Calculations on Al$_\text{Ge}$ in hexagonal BaRh$_{3}$Ge$_{2}$ (P6/mmm, No. 191) (1 in 12) with rev-vdW-DF2 yield an electronic DOS in a window of about ±0.4 eV centered on the Fermi energy of 0.387 states/eV per atom. With r2SCAN, we obtain for Ga4N2PAs (Cm) an electronic DOS in a window of about ±0.4 eV centered on the Fermi energy of 0.080 states/eV per atom. With PBEsol, we obtain for Ag$_\text{Zn}$ in cubic Ni$_{6}$Zn$_{2}$C (Fm-3m, No. 225) (1 in 8) (remark: doubtful) an electronic DOS in a window of about ±0.4 eV centered on the Fermi energy of 0.649 states/eV per atom. With r2SCAN+D3(BJ)-ATM, we obtain for neutral Au$_\text{i}$ in monoclinic Pd$_{3}$Au$_{8}$ (C2/m, No. 12) (33-atom cell) an electronic DOS in a window of about ±0.4 eV centered on the Fermi energy of 0.308 states/eV per atom. Calculations on a neutral La-on-Al antisite in LaPt3Al2 (Cmcm) (24-atom cell) with optB88-vdW yield an electronic DOS in a window of about ±0.4 eV centered on the Fermi energy of 0.455 states/eV per atom. With r2SCAN+rVV10, we obtain for tetragonal Mg$_{2}$Pt$_{6}$B (P4/mmm, No. 123) an electronic DOS in a window of about ±0.4 eV centered on the Fermi energy of 0.493 states/eV per atom. With PBEsol, we obtain for neutral Va$_\text{P}$ (6-fold site) in tetragonal La$_{2}$Ni$_{4}$P$_{3}$ (I-4m2, No. 119) (36-atom cell) an electronic DOS in a window of about ±0.4 eV centered on the Fermi energy of 0.485 states/eV per atom. Calculations on trigonal VTe$_{2}$ (P-3m1, No. 164) with rVV10 yield an electronic DOS in a window of about ±0.4 eV centered on the Fermi energy of 0.877 states/eV per atom, a spin polarization around the Fermi energy of 62.04 % and a largest local magnetic moment (spin contribution) of 1.353 μB. Calculations on orthorhombic MgZrRh (Pnma, No. 62) with r2SCAN yield an electronic DOS in a window of about ±0.4 eV centered on the Fermi energy of 0.583 states/eV per atom. Calculations on ZrTi3V6Ir2 (R3m) with PBEsol yield an electronic DOS in a window of about ±0.4 eV centered on the Fermi energy of 0.794 states/eV per atom, an isotropic shear modulus μ (Hill approximation) of 77.78 GPa, an E$_{VRH}$ of 206.3 GPa, a maximum zone-centre phonon frequency ω$_{max}$ of the modelled cell of 393.6 1/cm, a formation energy referenced to the R-3m phases of Zr$_{2}$V$_{3}$Ir and Ti$_{2}$V$_{3}$Ir of 6.489 meV atom⁻¹ and a VRH Poisson's ratio of 0.327. With WC, we obtain for orthorhombic La$_{4}$Pt$_{3}$Cu (Pmm2, No. 25) an electronic DOS in a window of about ±0.4 eV centered on the Fermi energy of 0.802 states/eV per atom. Calculations on a neutral As-on-Sc antisite (next to 4 As and 2 Se) in Sc2AsSe (P4/mmm) (32-atom cell) with PBEsol yield an electronic DOS in a window of about ±0.4 eV centered on the Fermi energy of 0.393 states/eV per atom. Calculations on a neutral Ni vacancy (6-fold site) in LaNi3Cu (Imma) (30-atom cell) with HSE06 yield an electronic DOS in a window of about ±0.4 eV centered on the Fermi energy of 0.359 states/eV per atom. Calculations on orthorhombic Pt$_{5}$Ag$_{3}$ (Cmmm, No. 65) with HSE06 yield an electronic DOS in a window of about ±0.4 eV centered on the Fermi energy of 0.583 states/eV per atom. Calculations on a neutral Ca vacancy in Ca2RhZn3 (R-3m) (24-atom cell) with MS-B86bl yield an electronic DOS in a window of about ±0.4 eV centered on the Fermi energy of 0.508 states/eV per atom. Calculations on V substituting for Mo (site 2 of 2) in K2Mo3As3 (P-6m2) (1 in 12) with HSE06 yield an electronic DOS in a window of about ±0.4 eV centered on the Fermi energy of 0.247 states/eV per atom. With HISS, we obtain for monoclinic La$_{2}$Fe$_{2}$CSi$_{2}$ (C2/m, No. 12) an electronic DOS in a window of about ±0.4 eV centered on the Fermi energy of 0.284 states/eV per atom. Calculations on monoclinic Mg$_{5}$Au$_{6}$Ga (C2/m, No. 12) with revTPSS (remark: doubtful) yield an electronic DOS in a window of about ±0.4 eV centered on the Fermi energy of 0.327 states/eV per atom. With r2SCAN, we obtain for neutral Va$_\text{Mg}$ in rhombohedral MgTi$_{2}$Pd$_{4}$Zn (R-3m, No. 166) (32-atom cell) an electronic DOS in a window of about ±0.4 eV centered on the Fermi energy of 0.804 states/eV per atom. Calculations on NiSi2 (Fm-3m) with SOGGA11 yield an electronic DOS in a window of about ±0.4 eV centered on the Fermi energy of 0.379 states/eV per atom. Calculations on C substituting for N in Co3N (P6322) (1 in 6) with r2SCAN yield an electronic DOS in a window of about ±0.4 eV centered on the Fermi energy of 1.035 states/eV per atom, a spin polarization around the Fermi energy of -68.86 %, a M$_{tot}$ per cell of 22.79 μB and a largest local magnetic moment (spin contribution) of 1.354 μB. Calculations on W$_\text{Ca}$ in orthorhombic CaTi$_{3}$Bi$_{4}$ (Fmmm, No. 69) (1 in 4) with r2SCAN+rVV10 yield an electronic DOS in a window of about ±0.4 eV centered on the Fermi energy of 0.498 states/eV per atom. With r2SCAN, we obtain for Hf$_\text{Ti}$ in tetragonal Ti$_{2}$TaCo$_{3}$ (P4/mmm, No. 123) (1 in 8) (remark: doubtful: it relaxed to a cell whose proportions differ from the given one's by over 8%) an electronic DOS in a window of about ±0.4 eV centered on the Fermi energy of 0.596 states/eV per atom, a spin polarization around the Fermi energy of 65.46 %, a M$_{tot}$ per cell of 14.9 μB and a largest local magnetic moment (spin contribution) of 1.559 μB. Calculations on orthorhombic RuCo$_{2}$Pt$_{2}$Al$_{5}$ (Amm2, No. 38) with PBEsol yield an electronic DOS in a window of about ±0.4 eV centered on the Fermi energy of 0.374 states/eV per atom. With PBEsol, we obtain for hexagonal Nb$_{4}$ZnC$_{2}$P (P-6m2, No. 187) an electronic DOS in a window of about ±0.4 eV centered on the Fermi energy of 0.328 states/eV per atom. Calculations on Zn substituting for Fe (next to 12 Ni) in MnFe3Ni8 (C2) (1 in 12) with r2SCAN yield an electronic DOS in a window of about ±0.4 eV centered on the Fermi energy of 0.665 states/eV per atom, a spin polarization around the Fermi energy of -55.95 %, a M$_{tot}$ per cell of 68.59 μB and a largest local magnetic moment (spin contribution) of 3.624 μB. Calculations on neutral Ca$_\text{Ga}$ (site 2 of 3) in tetragonal Ca$_{2}$Cu$_{3}$ZnGa$_{4}$ (P-4m2, No. 115) (30-atom cell) with PBEsol yield an electronic DOS in a window of about ±0.4 eV centered on the Fermi energy of 0.423 states/eV per atom. With PBEsol, we obtain for Bi$_\text{S}$ (site 1 of 2) in orthorhombic ordered CdS$_{0.6}$Se$_{0.4}$ (Immm, No. 71) (1 in 9) (remark: doubtful: it relaxed to a cell whose proportions differ from the given one's by over 8%) an electronic DOS in a window of about ±0.4 eV centered on the Fermi energy of 0.264 states/eV per atom. Calculations on In$_\text{Ru}$ in CsCl-type RuSi (1 in 16) with rMS-RPBEl yield an electronic DOS in a window of about ±0.4 eV centered on the Fermi energy of 0.235 states/eV per atom. Calculations on tetragonal Ti$_{2}$In$_{5}$ (P4/mbm, No. 127) with MS0 yield an electronic DOS in a window of about ±0.4 eV centered on the Fermi energy of 0.623 states/eV per atom. With r2SCAN, we obtain for neutral In$_\text{Zn}$ in tetragonal La$_{2}$ZnIn (P4/mmm, No. 123) (32-atom cell) an electronic DOS in a window of about ±0.4 eV centered on the Fermi energy of 0.808 states/eV per atom. Calculations on Mg3Pt4Zn (C2/m) with r2SCAN+rVV10+SOC yield an electronic DOS in a window of about ±0.4 eV centered on the Fermi energy of 0.231 states/eV per atom.